We ran DFT-r2SCAN on CuMg4O5 (401) (space group #12) (top layer O, then CuMg4O3, from the bulk band edges) and found that its IP is 4.44 eV.
We ran r2SCAN+rVV10 on YTe2S (space group #63) and found that its N(E_F) including spin-orbit coupling is 0.15 per eV per atom.
We ran r2SCAN with HSE06 band edges on Ga-site Mg in YGG (Y3Ga5O12) (site 16a: 0 0 0) (remark: further charges may be stable) and found that its zero-phonon line (ZPL) for electron capture at q = 0 is 4.23 eV, its relaxation energy for electron capture in charge state 0 is 1.15 eV, its average phonon energy ⟨ħω⟩ for electron trapping at a defect of charge 0 is 53 meV, its HR factor S, lower limit (e⁻ capture, charge state 0) is 21.6, its classical CC-diagram barrier to nonradiative electron trapping by a defect of charge 0 is 2.06 eV and its free-to-bound emission peak (radiative electron capture, initial q = 0) is 3.08 eV.
We ran r2SCAN with HSE06 band edges on interstitial Sb in Li3DySb2 (space group P-3m1) (in the growth that favours it most) (remark: further charges may be stable) and found that its defect formation energy with E_F halfway between the VBM and CBM is 3.41 eV.